Simulation summary

Q: What does r2SCAN+rVV10 give for the (101) surface of CS2 (Cmce)?
A: The surface energy is 0.1 J/m2.

Task: estimate the r2SCAN+rVV10 result for HSb₂Zr₂ (P4̄m2, #115).
Answer: density 7.44 g/cm³, energy above competing phases 126 meV/atom, cohesive energy 4.65 eV/atom and states at Fermi level 0.34 per eV per atom